HSE run on Ba8Ti3Nb4O24 (space group P3m1) (remark: or more) finished: maximum eigenvalue of the electron effective mass tensor at the HSE06 level = 50 mₑ